Calculated properties

Within HSE06 hybrid DFT, the (110) surface of SrSn2Te3 (Pmc21) (4.0 Å film) is found to have a surface energy per unit area of 0.19 J m⁻².